Calculations on CuAl2(101) (space group I4/mcm, tetragonal) (outer planes as cut: Al/Cu/Al/Al at depths of 0.0/0.3/0.7/1.9 Å, axes: 6.0 × 6.0 × 4.9 Å) with RPBE//rev-vdW-DF2 (remark: not checked against measurements) yield a WF of 4.43 eV.